Within PBEsol on HSE06 geometries, Al on Si's site in beta-Si3N4 (P63/m) (charge 0, spin 1/2, about Cs symmetry, nucleus: N with 3 Si at 1.74 to 1.76 Å, 2.82 Å from the atom with the most spin, mean of 2 alike) is found to have a ¹⁴N Fermi contact hyperfine constant of 4.26 MHz, a ¹⁴N anisotropic hyperfine constant b (A∥ = a + 2b) of 5.26 MHz, a ¹⁴N nuclear quadrupole coupling constant of -1.34 MHz and a Voronoi spin population of the atom of 0.101 electrons.